Calculated properties

formula  space group  case  method  remark  result
MgO  Fm-3m  Os on Mg's site, net spin 2 μB at charge +2 and 1 μB at charge +1  HSE06  -  generalised configuration coordinate offset ΔQ between the +2 and +1 charge states 1.04 amu^½ Å; largest atomic displacement between the +2 and +1 charge states 0.10 Å
zircon-type HfSiO4  -  Ni dopant on a Hf site, overall spin moment 2 μB when the defect charge is 0, 3 μB when it is -1  DD-r2SCAN  -  generalised configuration coordinate offset ΔQ between the 0 and -1 charge states 7.08 amu^½ Å; largest atomic displacement between the 0 and -1 charge states 1.00 Å
monoclinic ZrO2  P21/c  Se dopant on an O site, O site type: 4 × Zr at mean 2.21 Å, spin polarization 0 μB at q = +4 and 1 μB at q = +3, metastable minimum used for q = +3  r²SCAN  it has rearranged away from the named sites; one charge is never the lowest (negative U)  generalised configuration coordinate offset ΔQ between the +4 and +3 charge states 4.01 amu^½ Å; largest atomic displacement between the +4 and +3 charge states 0.35 Å
β-Si3N4  -  complex of a P dopant on a Si site and a Ge dopant on a Si site, overall spin moment 1 μB when the defect charge is 0, 0 μB when it is -1, metastable arrangement when it is 0  HISS  one charge is never the lowest (negative U); it has rearranged away from the named sites  generalised configuration coordinate offset ΔQ between the 0 and -1 charge states 8.52 amu^½ Å; largest atomic displacement between the 0 and -1 charge states 1.40 Å
wurtzite AlN  P63mc  complex of a N vacancy defect and a B dopant on an Al site, overall spin moment 1 μB when the defect charge is +2, 0 μB when it is +1  DD-r2SCAN  -  generalised configuration coordinate offset ΔQ between the +2 and +1 charge states 2.41 amu^½ Å; largest atomic displacement between the +2 and +1 charge states 0.35 Å
HfZrO4  Pc  N on O's site, on the O site with 2 Hf + 1 Zr neighbours at a mean 2.11 Å, net spin 0 μB at charge +1 and 1 μB at charge 0  r²SCAN  one charge is never the lowest (negative U)  generalised configuration coordinate offset ΔQ between the +1 and 0 charge states 5.94 amu^½ Å; largest atomic displacement between the +1 and 0 charge states 0.80 Å
interstitial O near the interface of Al2O3 on Ga-terminated GaAs(001)  -  1.0 Å into the amorphous Al2O3 from interface 2, the lower cation-terminated (001) face of GaAs against Al2O3, bonded to 1 Al + 2 Ga at charge +2, bonded to 1 Al + 2 Ga at charge -2  HSE06  one site in one model; includes a wider rearrangement of the stack; the defect moves or rebonds away from this site; not converged with the cell's size; this method missed its lab check; includes rebonding  mass-weighted structural difference between the equilibrium geometries in charge states 0 and -2 27.0 amu^½ Å
zinc-blende GaAs  -  Rh interstitial, overall spin moment 1 μB when the defect charge is 0, 0 μB when it is -1  HISS  -  generalised configuration coordinate offset ΔQ between the 0 and -1 charge states 8.95 amu^½ Å; largest atomic displacement between the 0 and -1 charge states 0.83 Å
rutile GeO2  P42/mnm  Tc dopant on a Ge site, overall spin moment 3 μB when the defect charge is 0, 2 μB when it is -1  HISS  -  generalised configuration coordinate offset ΔQ between the 0 and -1 charge states 0.85 amu^½ Å; largest atomic displacement between the 0 and -1 charge states 0.05 Å
alpha-quartz SiO2  P3221  S on O's site next to interstitial Li, net spin 0 μB at charge +1 and 1 μB at charge 0  HSE06  one charge is never the lowest (negative U); the pair isn't bound at some charges  generalised configuration coordinate offset ΔQ between the +1 and 0 charge states 7.56 amu^½ Å; largest atomic displacement between the +1 and 0 charge states 1.02 Å
diamond cubic Si  Fd-3m  complex of the O interstitial and substitutional Al, overall spin moment 0 μB when the defect charge is +1, 1 μB when it is 0  r²SCAN  one charge is never the lowest (negative U); one charge would lose its carrier to a band  generalised configuration coordinate offset ΔQ between the +1 and 0 charge states 6.86 amu^½ Å; largest atomic displacement between the +1 and 0 charge states 0.69 Å
cubic Y2O3  -  Cu dopant on an Y site, Y site type: 6 × O at mean 2.28 Å, spin polarization 1 μB at q = +1 and 2 μB at q = 0, metastable minimum used for q = +1  HISS  may be a broken-symmetry spin state  generalised configuration coordinate offset ΔQ between the +1 and 0 charge states 3.78 amu^½ Å; largest atomic displacement between the +1 and 0 charge states 0.38 Å
α-Ge  -  complex of substitutional S and substitutional Al, overall spin moment 0 μB when the defect charge is +1, 1 μB when it is 0  r²SCAN  depends on the cell's size  generalised configuration coordinate offset ΔQ between the +1 and 0 charge states 1.04 amu^½ Å; largest atomic displacement between the +1 and 0 charge states 0.05 Å
4H-SiC  P63mc  complex of the O interstitial and a Si vacancy defect, at the k site of the Si sublattice, magnetization 1 μB (charge state -1) and 0 μB (charge state -2), metastable geometry in charge state -1  HISS  the same atoms are lower as another defect  generalised configuration coordinate offset ΔQ between the -1 and -2 charge states 0.85 amu^½ Å; largest atomic displacement between the -1 and -2 charge states 0.08 Å
nitrogen vacancy (V_N) in the vicinity of the Al2O3/Al0.25Ga0.75N(0001) interface  -  3.5 Å into Al0.25Ga0.75N from interface 2, N-polarity (000-1) face of Al0.25Ga0.75N touching Al2O3, 4 bonds to Ga  HSE06  one site in one model; this method missed its lab check; includes rebonding  mass-weighted structural difference between the equilibrium geometries in charge states +1 and -1 6.4 amu^½ Å
tetragonal SrTiO3  -  Ru dopant on a Ti site, overall spin moment 1 μB when the defect charge is -1, 0 μB when it is -2  r²SCAN  depends on the cell's size; may include a distortion of the host itself  generalised configuration coordinate offset ΔQ between the -1 and -2 charge states 1.10 amu^½ Å; largest atomic displacement between the -1 and -2 charge states 0.05 Å
interstitial gallium near the interface between amorphous Al2O3 and the underlying amorphous InGa3Zn2O8  -  1.8 Å past interface 1 into the amorphous InGa3Zn2O8, for q = +3 bound to 4 O, for q = +1 bound to 3 O + 1 Zn  HSE06  one site in one model; the glass itself may hold the carrier; includes a wider rearrangement of the stack; not converged with the cell's size; an unsure charge correction; its depth differs with its charge; this method missed its lab check; includes rebonding  mass-weighted structural difference between the equilibrium geometries in charge states +3 and +1 20.3 amu^½ Å
O interstitial near the interfaces of ZrO2 on SiO2 on Si(001)  -  0.2 Å into the amorphous SiO2 from interface 3, the second interface of SiO2 with ZrO2, bonded to 1 O + 2 Zr at charge 0, bonded to 2 Zr at charge -2  HSE06  one site in one model; one charge is only metastable; the defect moves or rebonds away from this site; not converged with the cell's size; its depth differs with its charge; this method missed its lab check; includes rebonding  mass-weighted structural difference between the equilibrium geometries in charge states 0 and -1 6.9 amu^½ Å
m-HfO2  -  complex of a Si dopant on a Hf site and a Nb dopant on a Hf site, overall spin moment 2 μB when the defect charge is -1, 1 μB when it is -2, metastable arrangement when it is -2  r²SCAN  -  generalised configuration coordinate offset ΔQ between the -1 and -2 charge states 2.17 amu^½ Å; largest atomic displacement between the -1 and -2 charge states 0.11 Å
2H-MoS2  P63/mmc  S vacancy defect, overall spin moment 0 μB when the defect charge is 0, 1 μB when it is -1  DD-r2SCAN  may be a broken-symmetry spin state  generalised configuration coordinate offset ΔQ between the 0 and -1 charge states 1.26 amu^½ Å; largest atomic displacement between the 0 and -1 charge states 0.07 Å
alpha-Al2O3  R-3c  complex of an O vacancy defect and a La dopant on an Al site, overall spin moment 1 μB when the defect charge is -1, 0 μB when it is -2  HISS  the spin is unsure  generalised configuration coordinate offset ΔQ between the -1 and -2 charge states 1.77 amu^½ Å; largest atomic displacement between the -1 and -2 charge states 0.16 Å
rutile TiO2  -  Re dopant on a Ti site, overall spin moment 2 μB when the defect charge is +1, 3 μB when it is 0, metastable arrangement when it is +1  HISS  depends on the cell's size  generalised configuration coordinate offset ΔQ between the +1 and 0 charge states 1.27 amu^½ Å; largest atomic displacement between the +1 and 0 charge states 0.09 Å
Hf on Al's site near the interface of amorphous HfO2 on amorphous Al2O3  -  1.1 Å into the amorphous Al2O3 from interface 1, at a site bonded to 5 O  HSE06  one site in one model; the glass itself may hold the carrier; not converged with the cell's size; this method missed its lab check; includes rebonding  mass-weighted structural difference between the equilibrium geometries in charge states +1 and -1 18.8 amu^½ Å
an O vacancy near the interface of HfO2/SiO2 on Si(001)  -  0.4 Å into the amorphous SiO2 from interface 3, the second interface of SiO2 with HfO2, at a site bonded to 2 Hf + 1 Si  HSE06  one site in one model; one charge is only metastable; not converged with the cell's size; this method missed its lab check; includes rebonding  mass-weighted structural difference between the equilibrium geometries in charge states +2 and 0 11.8 amu^½ Å